First-principles data

Calculations on Sr$_{2}$Ag$_{2}$NiO$_{2}$Se$_{2}$ (I4/mmm, no. 139) with PBEsol+DMFT yield a largest long-lived d-shell local moment in the paramagnetic state of 1.635 μ_B and a largest unscreened (instantaneous) d-shell local moment of 1.727 μ_B.
Calculations on a neutral Ge monovacancy (9-fold site) in ZrRh$_{6}$Ge$_{4}$ (P$\bar{6}$m2, no. 187) (33-atom host supercell) with PBEsol+DMFT yield a largest long-lived d-shell local moment in the paramagnetic state of 0.068 μ_B and a largest unscreened (instantaneous) d-shell local moment of 1.216 μ_B.
Calculations on Ti substituting for Mn in La2MnIr3P4 (P-4m2) (1 in 4) with PBEsol+DMFT yield a largest long-lived d-shell local moment in the paramagnetic state of 3.115 μ_B and a largest unscreened (instantaneous) d-shell local moment of 3.362 μ_B.
Calculations on MnGeTe$_{3}$ (R$\bar{3}$, no. 148) with PBEsol+DMFT yield a largest long-lived d-shell local moment in the paramagnetic state of 3.919 μ_B and a largest unscreened (instantaneous) d-shell local moment of 4.025 μ_B.
With PBEsol+DMFT, we obtain for substitutional Ru on the Sb site (3-fold site) in Sb$_{2}$AsS$_{2}$ (C2/m, no. 12) (1/12 substitution) a largest long-lived d-shell local moment in the paramagnetic state of 0.256 μ_B and a largest unscreened (instantaneous) d-shell local moment of 1.380 μ_B.
Calculations on Co$_{8}$Al$_{7}$W (I4/mmm, no. 139) (closely spaced dopants) with PBEsol+DMFT yield a largest long-lived d-shell local moment in the paramagnetic state of 0.319 μ_B and a largest unscreened (instantaneous) d-shell local moment of 1.399 μ_B.
With PBEsol+DMFT, we obtain for a MnOF$_{2}$(010) slab (P2$_{1}$/c, no. 14) (9.8 Å thick film) a largest long-lived d-shell local moment in the paramagnetic state of 4.702 μ_B and a largest unscreened (instantaneous) d-shell local moment of 4.737 μ_B.
With PBEsol+DMFT, we obtain for Ba$_{8}$GaFe$_{3}$Se$_{4}$ (Cm, no. 8) a largest long-lived d-shell local moment in the paramagnetic state of 2.386 μ_B and a largest unscreened (instantaneous) d-shell local moment of 2.580 μ_B.
Calculations on La3NiInSbS6 (P1) (far pair) with PBEsol+DMFT yield a largest long-lived d-shell local moment in the paramagnetic state of 0.300 μ_B and a largest unscreened (instantaneous) d-shell local moment of 1.027 μ_B.
With PBEsol+DMFT, we obtain for LaFeCN (P4/nmm, no. 129) a largest long-lived d-shell local moment in the paramagnetic state of 0.267 μ_B and a largest unscreened (instantaneous) d-shell local moment of 1.759 μ_B.
Calculations on L21 VNi$_{2}$Al with PBEsol+DMFT yield a largest long-lived d-shell local moment in the paramagnetic state of 0.489 μ_B and a largest unscreened (instantaneous) d-shell local moment of 1.954 μ_B.
With PBEsol+DMFT, we obtain for edgarite (Nb$_{3}$FeS$_{6}$) (remark: doubtful: the result may owe much to the strain of another method's geometry) a largest long-lived d-shell local moment in the paramagnetic state of 1.210 μ_B and a largest unscreened (instantaneous) d-shell local moment of 1.915 μ_B.
Calculations on a CsVS$_{3}$(110) slab (P$\bar{1}$, no. 2) (9.9 Å thick film) with PBEsol+DMFT yield a largest long-lived d-shell local moment in the paramagnetic state of 0.669 μ_B and a largest unscreened (instantaneous) d-shell local moment of 1.848 μ_B.
With PBEsol+DMFT, we obtain for O substituting for C (next to 6 W) in Ti2W3C2N3 (P3m1) (1 in 8) a largest long-lived d-shell local moment in the paramagnetic state of 0.156 μ_B and a largest unscreened (instantaneous) d-shell local moment of 1.495 μ_B.
Calculations on Ti$_{15}$FeIn$_{8}$N$_{8}$ (P3m1, no. 156) with PBEsol+DMFT yield a largest long-lived d-shell local moment in the paramagnetic state of 2.207 μ_B and a largest unscreened (instantaneous) d-shell local moment of 2.549 μ_B.
Calculations on a Ti$_{2}$CO(110) slab (I4$_{1}$/amd, no. 141) (6.0 Å thick film) with PBEsol+DMFT yield a largest long-lived d-shell local moment in the paramagnetic state of 0.204 μ_B, a largest unscreened (instantaneous) d-shell local moment of 1.550 μ_B and a mass enhancement factor of 1.242.
With PBEsol+DMFT, we obtain for the (110) surface of Fe5Co3PdNi (P4mm) (3.8 Å film) a largest long-lived d-shell local moment in the paramagnetic state of 2.736 μ_B and a largest unscreened (instantaneous) d-shell local moment of 2.882 μ_B.
Calculations on the (110) surface of Fe3RhCo2 (P4/mmm) (4.0 Å film) with PBEsol+DMFT yield a largest long-lived d-shell local moment in the paramagnetic state of 2.732 μ_B and a largest unscreened (instantaneous) d-shell local moment of 2.902 μ_B.
With PBEsol+DMFT, we obtain for FeTaNbO$_{6}$ (Cm, no. 8) a largest long-lived d-shell local moment in the paramagnetic state of 3.869 μ_B and a largest unscreened (instantaneous) d-shell local moment of 3.889 μ_B.
Calculations on delafossite PdCoO2 (R-3m) with PBEsol+DMFT yield a largest long-lived d-shell local moment in the paramagnetic state of 0.092 μ_B and a largest unscreened (instantaneous) d-shell local moment of 1.030 μ_B.
Calculations on PdV$_{2}$S$_{2}$Se$_{4}$ (C2/m, no. 12) with PBEsol+DMFT yield a largest long-lived d-shell local moment in the paramagnetic state of 0.111 μ_B, a largest unscreened (instantaneous) d-shell local moment of 1.784 μ_B and a mass enhancement factor of 1.137.
With PBEsol+DMFT, we obtain for Ir$_{4}$Co$_{3}$Ru$_{2}$ (Imm2, no. 44) a largest long-lived d-shell local moment in the paramagnetic state of 0.304 μ_B, a largest unscreened (instantaneous) d-shell local moment of 1.563 μ_B and a mass enhancement factor of 1.325.
Calculations on substitutional Pt on the Pd site (site 2 of 3) in Zr$_{3}$Pd$_{4}$ (R$\bar{3}$, no. 148) (1/16 substitution) with PBEsol+DMFT yield a largest long-lived d-shell local moment in the paramagnetic state of 0.024 μ_B and a largest unscreened (instantaneous) d-shell local moment of 0.812 μ_B.
With PBEsol+DMFT, we obtain for ScTiNi (P$\bar{6}$2m, no. 189) a largest long-lived d-shell local moment in the paramagnetic state of 0.190 μ_B, a largest unscreened (instantaneous) d-shell local moment of 1.683 μ_B and a mass enhancement factor of 1.166.